Calculated properties

r2SCAN gives Cu2SnTe3 in Cm (Cm order) a density of electronic states g(E) within roughly 0.4 eV on either side of the Fermi level of 0.352 states/eV per atom and an energy relative to the Imm2 ordering of 45.47 meV atom⁻¹.

PBEsol gives Hf3NbO8 in No. 65 (uniaxially strained by -1% along [001]) (remark: doubtful: a missing or small moment may come from starting with too little spin, or none) a density of electronic states g(E) within roughly 0.4 eV on either side of the Fermi level of 0.403 states/eV per atom.

PBEsol predicts that Fe4B3 in No. 15 has a density of electronic states g(E) within roughly 0.4 eV on either side of the Fermi level of 0.684 states/eV per atom, an electron spin polarization in an energy window around E_F of -31.00 % and a maximum local spin moment of 1.712 μ_B.

optPBE-vdW predicts that Ba3PbSn2O9 in No. 164 has a density of electronic states g(E) within roughly 0.4 eV on either side of the Fermi level of 0.318 states/eV per atom.

r2SCAN gives Ba3NaTa4Ir4 in No. 107 a density of electronic states g(E) within roughly 0.4 eV on either side of the Fermi level of 0.765 states/eV per atom.

GAM predicts that CoPd3Au2Sn8 in No. 6 has a density of electronic states g(E) within roughly 0.4 eV on either side of the Fermi level of 0.428 states/eV per atom.

WC gives LiMgPdSn in No. 216 a density of electronic states g(E) within roughly 0.4 eV on either side of the Fermi level of 0.298 states/eV per atom.

r2SCAN gives CoPt2Ni8 in No. 12 ((010) biaxial strain, ε = -1%) a density of electronic states g(E) within roughly 0.4 eV on either side of the Fermi level of 1.058 states/eV per atom, an electron spin polarization in an energy window around E_F of -69.83 % and a maximum local spin moment of 2.042 μ_B.

PBEsol gives Ba4CuAuSi6 in No. 42 a density of electronic states g(E) within roughly 0.4 eV on either side of the Fermi level of 0.398 states/eV per atom, a Voigt–Reuss–Hill shear modulus of 41.56 GPa, a Young's modulus E in the Hill approximation of 101.7 GPa, an isotropic Poisson ratio (VRH) of 0.224, a longitudinal wave velocity of the polycrystalline aggregate of 4.630 km/s and a polycrystalline transverse sound velocity of 2.762 km/s.

r2SCAN gives HfZr2VN4 in No. 8 (uniaxially strained by +1.5% along [100]) a density of electronic states g(E) within roughly 0.4 eV on either side of the Fermi level of 0.275 states/eV per atom, a maximum local spin moment of 1.888 μ_B, an energy relative to the unstrained structure of 2.985 meV atom⁻¹ and a uniaxial stress (+ tensile, − compressive) of 5.723 GPa.

r2SCAN predicts that CrAu5 in No. 12 (uniaxially strained by -1% along [001]) has a density of electronic states g(E) within roughly 0.4 eV on either side of the Fermi level of 0.344 states/eV per atom and a maximum local spin moment of 3.889 μ_B.

r2SCAN+rVV10 gives TaVTi2Se8 in No. 2 a density of electronic states g(E) within roughly 0.4 eV on either side of the Fermi level of 0.398 states/eV per atom, an electron spin polarization in an energy window around E_F of 51.87 % and a maximum local spin moment of 1.723 μ_B.

rev-vdW-DF2 gives Sn3Ti2Se7Te3 in No. 156 a density of electronic states g(E) within roughly 0.4 eV on either side of the Fermi level of 0.456 states/eV per atom.

LDA predicts that Sn3Si3C4Ge2 in No. 25 has a density of electronic states g(E) within roughly 0.4 eV on either side of the Fermi level of 0.142 states/eV per atom.

r2SCAN predicts that CrSb2O6 in No. 136 has a density of electronic states g(E) within roughly 0.4 eV on either side of the Fermi level of 0.206 states/eV per atom, an electron spin polarization in an energy window around E_F of -3.65 % and a maximum local spin moment of 2.917 μ_B.

vdW-DF2 predicts that CaZn7O12 in No. 204 ((001) biaxial strain, ε = +2%) has a density of electronic states g(E) within roughly 0.4 eV on either side of the Fermi level of 0.859 states/eV per atom.

mBEEF gives Hf5S6Te4 in No. 156 a density of electronic states g(E) within roughly 0.4 eV on either side of the Fermi level of 0.216 states/eV per atom.

LDA predicts that MgZrCuRh in P-42m has a density of electronic states g(E) within roughly 0.4 eV on either side of the Fermi level of 0.630 states/eV per atom.

LDA predicts that NiWSe4 in No. 13 (uniaxially strained by -0.75% along [100]) has a density of electronic states g(E) within roughly 0.4 eV on either side of the Fermi level of 0.667 states/eV per atom.

BEEF-vdW gives Sr2Cu2BiSb in No. 115 a density of electronic states g(E) within roughly 0.4 eV on either side of the Fermi level of 0.073 states/eV per atom.

PBEsol gives CrGa in Pm-3m (+1.6% uniaxial strain along [111]) a density of electronic states g(E) within roughly 0.4 eV on either side of the Fermi level of 0.895 states/eV per atom, a maximum local spin moment of 2.619 μ_B, an energy relative to the unstrained structure of 1.626 meV atom⁻¹ and a uniaxial stress (+ tensile, − compressive) of 2.574 GPa.

BLYP predicts that CrAg2 in No. 139 has a density of electronic states g(E) within roughly 0.4 eV on either side of the Fermi level of 0.457 states/eV per atom and a maximum local spin moment of 3.837 μ_B.

revTPSS gives Ti2Si2MoC5 in No. 156 (P3m1 ordering, 12% unlike pairs) a density of electronic states g(E) within roughly 0.4 eV on either side of the Fermi level of 0.320 states/eV per atom.

PBEsol gives MnBPb in No. 11 (spin-parallel state) a density of electronic states g(E) within roughly 0.4 eV on either side of the Fermi level of 0.692 states/eV per atom, an electron spin polarization in an energy window around E_F of -27.20 % and a maximum local spin moment of 2.043 μ_B.

HSE06 predicts that zirconium dodecaboride (ZrB12) in No. 225 ((111) biaxial strain, ε = -1.2%) has a density of electronic states g(E) within roughly 0.4 eV on either side of the Fermi level of 0.085 states/eV per atom, an energy relative to the unstrained structure of 4.711 meV atom⁻¹ and an average in-plane stress (tensile positive) of -8.384 GPa.

r2SCAN gives SrCa2Cu9 in No. 166 (-3% biaxial (0001) strain at constant perpendicular cell length) a density of electronic states g(E) within roughly 0.4 eV on either side of the Fermi level of 0.426 states/eV per atom and an average in-plane stress (tensile positive) of -5.807 GPa.

PBEsol predicts that Hf2NbVN4 in No. 8 has a density of electronic states g(E) within roughly 0.4 eV on either side of the Fermi level of 0.294 states/eV per atom.

r2SCAN gives NiAu2 in No. 139 a density of electronic states g(E) within roughly 0.4 eV on either side of the Fermi level of 1.151 states/eV per atom.

r2SCAN+rVV10 gives Re2Sn3Te10 in P-3m1 a density of electronic states g(E) within roughly 0.4 eV on either side of the Fermi level of 0.682 states/eV per atom.

r2SCAN+SOC predicts that WPtGe in Pnma has a density of electronic states g(E) within roughly 0.4 eV on either side of the Fermi level of 0.563 states/eV per atom.

LDA gives BaSr3Au4Sn4 in No. 12 a density of electronic states g(E) within roughly 0.4 eV on either side of the Fermi level of 0.583 states/eV per atom.

r2SCAN gives WNi5PtCu5 in Cm (at 10 GPa) a density of electronic states g(E) within roughly 0.4 eV on either side of the Fermi level of 0.551 states/eV per atom.